Calculations on EuHfRh2 (space group P4/mmm, #123) with r2SCAN yield an absorptive part of the interband relative permittivity at 0.5 eV of 79, an absorptive part of the interband relative permittivity at 0.75 eV of 65, an absorptive part of the interband relative permittivity at 1 eV of 41, an absorptive part of the interband relative permittivity at 1.25 eV of 25, an absorptive part of the interband relative permittivity at 1.5 eV of 20 and an absorptive part of the interband relative permittivity at 2 eV of 13.

Calculations on VNi2Ru (space group P4/mmm) with r2SCAN yield an absorptive part of the interband relative permittivity at 0.5 eV of 59, an absorptive part of the interband relative permittivity at 0.75 eV of 86, an absorptive part of the interband relative permittivity at 1 eV of 71, an absorptive part of the interband relative permittivity at 1.25 eV of 68, an absorptive part of the interband relative permittivity at 1.5 eV of 63 and an absorptive part of the interband relative permittivity at 2 eV of 46.

With r2SCAN, we obtain for Ga3LaSc2 (space group P4/mmm, #123) an absorptive part of the interband relative permittivity at 0.5 eV of 23, an absorptive part of the interband relative permittivity at 0.75 eV of 50, an absorptive part of the interband relative permittivity at 1 eV of 45, an absorptive part of the interband relative permittivity at 1.25 eV of 49, an absorptive part of the interband relative permittivity at 1.5 eV of 33 and an absorptive part of the interband relative permittivity at 2 eV of 24.

Calculations on W5Rh6Pt (space group Immm) with r2SCAN yield an absorptive part of the interband relative permittivity at 3 eV of 27 and an absorptive part of the interband relative permittivity at 5 eV of 12.

Calculations on CaAg3Au (space group I4mm) with r2SCAN yield an absorptive part of the interband relative permittivity at 3 eV of 4.0 and an absorptive part of the interband relative permittivity at 5 eV of 4.5.

With r2SCAN, we obtain for Mg6S8Sc (space group Fm-3m, #225) an absorptive part of the interband relative permittivity at 3 eV of 0.04 and an absorptive part of the interband relative permittivity at 5 eV of 3.7.

Calculations on AgHf2Pd9 (space group P4/mmm, #123) with r2SCAN yield an absorptive part of the interband relative permittivity at 0.5 eV of 39, an absorptive part of the interband relative permittivity at 0.75 eV of 37, an absorptive part of the interband relative permittivity at 1 eV of 18, an absorptive part of the interband relative permittivity at 1.25 eV of 13, an absorptive part of the interband relative permittivity at 1.5 eV of 14 and an absorptive part of the interband relative permittivity at 2 eV of 29.

Calculations on Nb2TaW (space group P4/mmm, #123) with r2SCAN yield an absorptive part of the interband relative permittivity at 3 eV of 20 and an absorptive part of the interband relative permittivity at 5 eV of 23.

With r2SCAN, we obtain for LaRh3 (space group P63/mmc, #194) an absorptive part of the interband relative permittivity at 0.5 eV of 87, an absorptive part of the interband relative permittivity at 0.75 eV of 55, an absorptive part of the interband relative permittivity at 1 eV of 47, an absorptive part of the interband relative permittivity at 1.25 eV of 44, an absorptive part of the interband relative permittivity at 1.5 eV of 43 and an absorptive part of the interband relative permittivity at 2 eV of 28.

With r2SCAN, we obtain for Mg5Sc3 (space group Im-3m, #229) an absorptive part of the interband relative permittivity at 0.5 eV of 119, an absorptive part of the interband relative permittivity at 0.75 eV of 58, an absorptive part of the interband relative permittivity at 1 eV of 26, an absorptive part of the interband relative permittivity at 1.25 eV of 21, an absorptive part of the interband relative permittivity at 1.5 eV of 19 and an absorptive part of the interband relative permittivity at 2 eV of 12.

With r2SCAN, we obtain for La2Zn3Ge4 (space group Cmce) an absorptive part of the interband relative permittivity at 0.5 eV of 78, an absorptive part of the interband relative permittivity at 0.75 eV of 38, an absorptive part of the interband relative permittivity at 1 eV of 28, an absorptive part of the interband relative permittivity at 1.25 eV of 30, an absorptive part of the interband relative permittivity at 1.5 eV of 30 and an absorptive part of the interband relative permittivity at 2 eV of 25.

With r2SCAN, we obtain for Au4Ba3Pd2 (space group C2/m, #12) an absorptive part of the interband relative permittivity at 0.5 eV of 24, an absorptive part of the interband relative permittivity at 0.75 eV of 7.8, an absorptive part of the interband relative permittivity at 1 eV of 7.7, an absorptive part of the interband relative permittivity at 1.25 eV of 12, an absorptive part of the interband relative permittivity at 1.5 eV of 13 and an absorptive part of the interband relative permittivity at 2 eV of 10.

With r2SCAN, we obtain for IrPY (space group P63/mmc, #194) an absorptive part of the interband relative permittivity at 3 eV of 7.8 and an absorptive part of the interband relative permittivity at 5 eV of 7.2.

Calculations on BaGe2LaZn2 (space group P-3m1, #164) with r2SCAN yield an absorptive part of the interband relative permittivity at 0.5 eV of 18, an absorptive part of the interband relative permittivity at 0.75 eV of 5.9, an absorptive part of the interband relative permittivity at 1 eV of 5.7, an absorptive part of the interband relative permittivity at 1.25 eV of 15, an absorptive part of the interband relative permittivity at 1.5 eV of 26 and an absorptive part of the interband relative permittivity at 2 eV of 17.

Calculations on HfIn (space group P4/mmm) with r2SCAN yield an absorptive part of the interband relative permittivity at 0.5 eV of 23, an absorptive part of the interband relative permittivity at 0.75 eV of 18, an absorptive part of the interband relative permittivity at 1 eV of 11, an absorptive part of the interband relative permittivity at 1.25 eV of 12, an absorptive part of the interband relative permittivity at 1.5 eV of 17 and an absorptive part of the interband relative permittivity at 2 eV of 18.

With r2SCAN, we obtain for AgIn2Ga (space group Amm2) an absorptive part of the interband relative permittivity at 0.5 eV of 65, an absorptive part of the interband relative permittivity at 0.75 eV of 81, an absorptive part of the interband relative permittivity at 1 eV of 63, an absorptive part of the interband relative permittivity at 1.25 eV of 51, an absorptive part of the interband relative permittivity at 1.5 eV of 35 and an absorptive part of the interband relative permittivity at 2 eV of 18.

With r2SCAN, we obtain for AgAu10Sr (space group Pmmm, #47) an absorptive part of the interband relative permittivity at 3 eV of 8.2 and an absorptive part of the interband relative permittivity at 5 eV of 4.7.

Calculations on Pt2ZnSi2 (space group C2/m) with r2SCAN yield an absorptive part of the interband relative permittivity at 0.5 eV of 8.9, an absorptive part of the interband relative permittivity at 0.75 eV of 9.6, an absorptive part of the interband relative permittivity at 1 eV of 13, an absorptive part of the interband relative permittivity at 1.25 eV of 12, an absorptive part of the interband relative permittivity at 1.5 eV of 12 and an absorptive part of the interband relative permittivity at 2 eV of 20.

With r2SCAN+rVV10, we obtain for LiSc2Te3 (space group Immm, #71) an absorptive part of the interband relative permittivity at 3 eV of 11 and an absorptive part of the interband relative permittivity at 5 eV of 7.2.

Calculations on EuNiIO6 (space group P312) with r2SCAN yield an absorptive part of the interband relative permittivity at 0.5 eV of 6.9, an absorptive part of the interband relative permittivity at 0.75 eV of 1.3, an absorptive part of the interband relative permittivity at 1 eV of 0.29, an absorptive part of the interband relative permittivity at 1.25 eV of 0.68, an absorptive part of the interband relative permittivity at 1.5 eV of 0.68 and an absorptive part of the interband relative permittivity at 2 eV of 0.30.

Calculations on As4Ga5In (space group R3m, #160) with r2SCAN+rVV10 yield an absorptive part of the interband relative permittivity at 0.5 eV of 0.79, an absorptive part of the interband relative permittivity at 0.75 eV of 2.6, an absorptive part of the interband relative permittivity at 1 eV of 4.6, an absorptive part of the interband relative permittivity at 1.25 eV of 5.7, an absorptive part of the interband relative permittivity at 1.5 eV of 5.0 and an absorptive part of the interband relative permittivity at 2 eV of 6.6.

With r2SCAN, we obtain for MoPt6Ta (space group Pmm2, #25) an absorptive part of the interband relative permittivity at 0.5 eV of 47, an absorptive part of the interband relative permittivity at 0.75 eV of 46, an absorptive part of the interband relative permittivity at 1 eV of 44, an absorptive part of the interband relative permittivity at 1.25 eV of 41, an absorptive part of the interband relative permittivity at 1.5 eV of 38 and an absorptive part of the interband relative permittivity at 2 eV of 33.

Calculations on Co2NbTi (space group P4/mmm, #123) with r2SCAN yield an absorptive part of the interband relative permittivity at 3 eV of 26 and an absorptive part of the interband relative permittivity at 5 eV of 10.

Calculations on Au4Ba3Ga2 (space group C2/m, #12) with r2SCAN yield an absorptive part of the interband relative permittivity at 0.5 eV of 79, an absorptive part of the interband relative permittivity at 0.75 eV of 47, an absorptive part of the interband relative permittivity at 1 eV of 26, an absorptive part of the interband relative permittivity at 1.25 eV of 21, an absorptive part of the interband relative permittivity at 1.5 eV of 16 and an absorptive part of the interband relative permittivity at 2 eV of 10.

Calculations on Ca5SnZn4 (space group P4/mmm, #123) with r2SCAN yield an absorptive part of the interband relative permittivity at 3 eV of 6.3 and an absorptive part of the interband relative permittivity at 5 eV of 3.9.

Calculations on GeNbRu (space group P-62m, #189) with r2SCAN yield an absorptive part of the interband relative permittivity at 0.5 eV of 68, an absorptive part of the interband relative permittivity at 0.75 eV of 57, an absorptive part of the interband relative permittivity at 1 eV of 37, an absorptive part of the interband relative permittivity at 1.25 eV of 29, an absorptive part of the interband relative permittivity at 1.5 eV of 28 and an absorptive part of the interband relative permittivity at 2 eV of 34.

With r2SCAN, we obtain for Zr5MnRu4 (space group P4/mmm) an absorptive part of the interband relative permittivity at 3 eV of 18 and an absorptive part of the interband relative permittivity at 5 eV of 13.

With r2SCAN, we obtain for Ca4In16Ni3 (space group P4/mmm, #123) an absorptive part of the interband relative permittivity at 3 eV of 11 and an absorptive part of the interband relative permittivity at 5 eV of 4.7.

With r2SCAN, we obtain for AlInLa4Zn2 (space group R-3m, #166) an absorptive part of the interband relative permittivity at 0.5 eV of 46, an absorptive part of the interband relative permittivity at 0.75 eV of 41, an absorptive part of the interband relative permittivity at 1 eV of 36, an absorptive part of the interband relative permittivity at 1.25 eV of 37, an absorptive part of the interband relative permittivity at 1.5 eV of 32 and an absorptive part of the interband relative permittivity at 2 eV of 24.

With r2SCAN, we obtain for Y6AgS4 (space group Cmcm) an absorptive part of the interband relative permittivity at 0.5 eV of 58, an absorptive part of the interband relative permittivity at 0.75 eV of 33, an absorptive part of the interband relative permittivity at 1 eV of 25, an absorptive part of the interband relative permittivity at 1.25 eV of 23, an absorptive part of the interband relative permittivity at 1.5 eV of 19 and an absorptive part of the interband relative permittivity at 2 eV of 8.0.

With r2SCAN, we obtain for CuIrRhS4 (space group Imma, #74) an absorptive part of the interband relative permittivity at 3 eV of 10 and an absorptive part of the interband relative permittivity at 5 eV of 5.8.

Calculations on La2Pd17 (space group R-3m, #166) with r2SCAN yield an absorptive part of the interband relative permittivity at 3 eV of 14 and an absorptive part of the interband relative permittivity at 5 eV of 5.9.